Calculated properties

diamond cubic Si (space group Fd-3m), Bi on Si's site next to Sb on Si's site, net spin 1 μB at charge +1 and 0 μB at charge 0 | DFT (r2SCAN) (remark: it has rearranged away from the named sites; the pair isn't bound at some charges; such energies were too low in their lab check) | vertical photoionisation energy for electron release from charge state 0: 0.48 eV | classical (Franck-Condon) emission energy for radiative hole capture at charge 0: 0.30 eV
carbon (space group Fd-3m), (N_C + Mg_C) complex, charge 0, Cs but nearly C3v symmetry, atom: the defect's N, with 3 C and 1 Mg as neighbours | PBEsol at r²SCAN's lattice | Einstein frequency along the stiffest axis (all other atoms fixed): 939 1/cm
Hf0.5Zr0.5O2 (polar orthorhombic Pca2₁) doped with Tb on 6.25% of the cation sublattice and charge-balanced by vacancies on 1.56% of O sites, zero pressure, single Hf15Zr15Tb2O63 SQS realization, uniform (no nucleation or domain walls) switching through the tetragonal phase | DFT (r2SCAN) (remark: the same calculation in r2SCAN+rVV10 missed its lab check; real films switch at far lower fields) | homogeneous-switching coercive field from the path's steepest slope, forward: 11.5 MV/cm | backward intrinsic coercive field (maximum-slope estimate from the switching path): 8.0 MV/cm
AlN(0001) surface with 75% of the surface Al sites terminated by OH and 25% by H2O, band of the O-H stretch of weakly hydrogen-bonded OH bonded to Al (the lower in wavenumber of 2 such; 6 modes per cell), simulation cell of 1.0 nm² | rev-vdW-DF2 (remark: the slab has an unscreened polarization field) | average length of the bonds undergoing the stretching vibration: 0.978 Å
titanium (space group P6_3/mmc), iridium diffusing by the vacancy mechanism, substitutional on the Ti site, paired with V_Ti | optB86b-vdW on r²SCAN geometries (remark: not checked against measurements) | binding energy of the solute–vacancy pair (positive values mean binding): 0.30 eV
[Ru(NH3)6(H2O)]4+ (solvent: water), capped-trigonal-prismatic geometry, singlet state | ωB97M-V/SMD//B3LYP-D4 with no outer waters | ε_HOMO: -11.605 eV | E_LUMO (possibly a diffuse state): -1.456 eV | continuum solvation free energy ΔG_solv: -3187.0 kJ mol⁻¹ | electric dipole moment with respect to the center of mass: 1.75 D
lone In ad-atom directly on TiC(100), with no layer in between | transition-state theory on r²SCAN+rVV10 (remark: this method missed its lab check on barriers) | single-path hopping rate in the most favourable direction at 25 °C: 5.2e+08 s⁻¹ | single-path hopping rate in the most favourable direction at 100 °C: 2.2e+09 s⁻¹ | single-path hopping rate in the most favourable direction at 250 °C: 1.1e+10 s⁻¹ | single-path hopping rate in the most favourable direction at 400 °C: 2.7e+10 s⁻¹
O-site Cl in amorphous Ga-Zn mixed oxide ([Ga]:[Zn] = 1:1), O site originally coordinated by two Ga (1.86, 1.87 Å) and one Zn (1.93 Å), Fermi level at the CBM, referenced to ½Cl2 and ½O2 | DFT (r2SCAN) (remark: a learned potential made the glass; not checked against measurements; one site in one model) | E_f (q = +1): 1.52 eV
cubic Y2O3 (space group Ia-3), Ir on Y's site, on the 8a site with 6 O neighbours at a mean 2.28 Å | DFT (r2SCAN) (remark: the spin is unsure) | no. of unpaired electrons for defect charge -3: 1
H transfer to the surface (Si2H6* → SiH3SiH2* + H*) on the Si-terminated (112) slab of tetragonal MoSi2 with a preadsorbed Cl layer of 8.1 atoms nm⁻², A = 1.24 nm² | r²SCAN+rVV10//rev-vdW-DF2 (remark: the same calculation in rev-vdW-DF2 missed its lab check on clean surfaces' barriers; the surface itself rearranges; the layer has a lower arrangement that the search missed; the saddle has no imaginary mode on a rigid slab; the layer rearranges into a higher form than its reference, and a lower one may exist; may include a further rebuilding of the surface) | transition-state energy relative to the adsorbed reactant: 0.78 eV
substitutional Ti on the Cu site in amorphous Cu50Ta50, site-averaged | RPBE on r²SCAN geometries (remark: not checked against measurements; a learned potential made the glass; only 1 site gave a value; sites were chosen for an easy hop of the host's atom) | solute–vacancy binding energy for an adjacent Cu vacancy (positive = attraction): -0.16 eV
α-Al2O3 (space group R-3c), interstitial Ta, net spin 0 μB at charge +3 and 1 μB at charge +2, in a metastable form at charge +2 | DD-r²SCAN (remark: one charge is never the lowest (negative U); it has rearranged away from the named sites; such values missed their lab check) | full width at half maximum of the emission band at 0 K for electron capture at charge +3: 0.69 eV | free-to-bound emission linewidth at 0 K (hole capture in charge state +2): 0.71 eV
polar orthorhombic (Pca21) HfO2 with Se on 1.56% of the anion sites, stress-free, Hf32O63Se cell, uniform polarization reversal through the tetragonal structure | r²SCAN+rVV10 (remark: this method missed its lab check; the tetragonal structure is no minimum here, so the path may pass by others; real films switch at far lower fields) | homogeneous-switching coercive field from the path's steepest slope, forward: 16.3 MV/cm | backward intrinsic coercive field (maximum-slope estimate from the switching path): 16.2 MV/cm
amorphous oxide with a metal composition of In:Ga:Zn = 3:1:1, O atom (bonded to 2 In and 2 Zn; to 1 In and 2 Zn without the defect; 3.27 Å from the defect) at an O vacancy (charge 0; the missing O was bonded to 2 In and 2 Zn; nearest metals Zn at 1.5 Å, In at 1.9 Å, In at 2.3 Å, Zn at 2.3 Å and Zn at 3.5 Å) | HSE06 on r²SCAN geometries (remark: such values missed their lab check; a learned potential made the glass; it may ionize in a larger cell) | C_Q (e²qQ/h) of ¹⁷O: 3.81 MHz
clean GaAs(001) β2(2×4), neutral Ge atom on Ga's site, surface supercell of 2.55 nm² | rev-vdW-DF2//r²SCAN+rVV10 (remark: r2SCAN+rVV10 missed its lab check) | ΔE_seg(6→2, 3-fold site), negative = favourable: -0.48 eV
reaction Ir(cod)(Cp)* → Ir(cod)* + (Cp)* on Ir(211) precovered with 5.5 H per nm², 1.82 nm² cell, cod: 1,5-cyclooctadiene | rev-vdW-DF2 (remark: a lower path may have been missed) | d(Ir–C) at the transition state for the bond being cleaved: 2.45 Å | absolute value of the transition-state imaginary frequency, frozen slab: 71 1/cm | q_Bader(ads) at the TS: 0.20 e
bare, unpassivated (001) surface of the C54 polymorph of TiSi2, surface Ti atom (bonded to H and 8 Si, and to C and Zn of the adsorbate; 0.1 Å above the adsorbate-free surface's top heavy atom; one of 2 alike) beside intact adsorbed ZnMe2, coverage = 0.64/nm2 | RPBE ΔSCF on r²SCAN+rVV10 geometries (remark: its lab check passed, but had no case like this; the thin slab distorts; the surface is metastable, as it has a lower form; its calibration, in a metal, may not carry over) | BE(Ti 2p3/2) relative to the Fermi edge with single-line experimental calibration: 454.07 eV
gas-phase ion-pair formation e⁻ + YH(tBu)2 → YH(tBu)⁺ + tBu⁻ + e⁻ | B2GP-PLYP-D3(BJ)//ωB97X-D3(BJ) (remark: not checked against measurements) | thermochemical threshold at 0 K: 8.05 eV
amorphous HfO2/monolayer WS2 stack, O atom (bonded to 1 H at 0.96 Å and 3 Hf at 2.22 to 2.33 Å; bonded to the added H; 6.0 Å into the amorphous HfO2 from the interface) at interstitial H (charge +1; 5.8 Å into the amorphous HfO2 from the interface) in a stack | HSE06 on HSE06+D3(BJ) geometries (remark: one small model of the interface) | q_IAO(O) in the ground state: -0.74 e
amorphous In-Ga-Zn oxide (In:Ga:Zn = 1:3:6), O atom (bonded to 2 In and 2 Zn; 3.38 Å from the defect) at an O vacancy (charge +2; the missing O was bonded to 1 Ga and 3 Zn; nearest metals Zn at 2.0 Å, Zn at 2.0 Å, Ga at 2.2 Å, Zn at 2.8 Å and Ga at 3.0 Å) | DFT (r2SCAN) (remark: not checked against measurements; a learned potential made the glass; includes a lasting rearrangement of the glass; without the cell's charged background, about 0.2 eV higher per unit of positive charge; with the core hole its sign may differ) | O 1s BE shift (initial state only) vs. mean O BE of the defect-free film: 0.29 eV | initial-state O 1s core-level binding energy shift relative to the same atom in the defect-free structure: 0.08 eV
SiH2(NEt2)2 adsorbed on bare InP(110), associative (non-dissociative) adsorption at 0.51 nm⁻² | ωB97M-V//r²SCAN+rVV10 (remark: the same calculation in r2SCAN+rVV10 missed its lab check) | adsorption energy, defined as E(adsorbate/surface) − E(surface) − E(free adsorbate): -1.42 eV
the gas-phase ion-pair formation e⁻ + SiF(NMe2)2 → SiF(NMe2)⁺ + NMe2⁻ + e⁻ | CCSD(T)//ωB97X-D3(BJ) (remark: not checked against measurements) | thermochemical threshold at 0 K: 10.29 eV
Si40O40N18C10H14 model of amorphous SiOCN with 11 at.% hydrogen, reaction Si-N + HBr → Si-Br + H-N of one molecule with one Si-N bond, at one 1.78 Å bond picked as typical, with the attacked Si bonded to 1 O, 2 N and 1 C, and the leaving N to 3 Si at angles of 109° and 126° to the bond, at the transition state | r²SCAN+rVV10 (remark: the glass is a bond-switching model; the attacked bond doesn't fully break) | Bader charge on the attacked Si atom: 3.02 e | AIM charge on the departing nitrogen atom: -2.10 e | Bader charge on the Br atom of the molecule: -0.52 e | net Bader charge on the transferring H: 0.35 e
aqueous scission of the silicon–oxygen bond in Si(GeH3)3-OH (a molecular model for SiGe) by HF in the presence of H3O⁺, 3 more waters included explicitly, 1 mol dm⁻³ etchant with its components already associated, proceeds associatively | LC-ωPBE-D3(BJ)/SMD//B3LYP-D4 (remark: this method missed its lab check) | G_rel of the reactant complex (RC) at 25 °C, with the infinitely separated reactants set to zero: 17.5 kJ mol⁻¹ | G(TS1) − G(separated reactants) for Si–F bond formation with H transfer at 25 °C: 38.0 kJ mol⁻¹ | free energy ΔG of the reaction intermediate referenced to infinitely separated reactants (adduct, 25 °C): 35.0 kJ mol⁻¹ | Gibbs free energy of the product complex relative to the separated reactants at 25 °C: 7.2 kJ mol⁻¹